compound & system & method & remark & segregation energy from an interstitial site in bulk RhAl (negative if bound) [eV] \\
\hline
H interstitial at the Σ3 (112)[1-10] symmetric tilt grain boundary in CsCl-type RhAl & most stable interstitial site, solute coverage of 1 atom per 0.87 nm² & r2SCAN meta-GGA & not checked against measurements & -1.02 \\